Simulation summary

1. substitutional N on an O site near the amorphous Al2O3/amorphous InGaZnO4 interface, in the amorphous InGaZnO4, 2.5 Å away from interface 1: TASK (remark: one site in one model; a metastable level in HSE06; the glass itself may hold the carrier; the same calculation in HSE06 missed its lab check) ε(0/-1) − E_VBM, a-InGaZnO4 0.55 eV
2. interstitial Cl near the interface of amorphous SiO2 on amorphous InGaZnO4, 0.1 Å into the amorphous InGaZnO4 from interface 2, bonded to 1 O at charge +1, bonded to 1 In + 1 Si at charge -1: DFT (r2SCAN) (remark: one site in one model; the glass itself may hold the carrier; the same calculation in HSE06 missed its lab check) ε(+1/-1) − E_VBM, a-InGaZnO4 0.58 eV
3. an O vacancy with added 2 F near the interface of amorphous HfO2 on amorphous InGaZnO4, 5.7 Å into the amorphous HfO2 from interface 1: HISS (remark: one site in one model; includes a wider rearrangement of the stack; involves a charge at which the stack's own anions bond to each other; the same calculation in HSE06 missed its lab check) ε(+2/0) − E_VBM, a-InGaZnO4 1.77 eV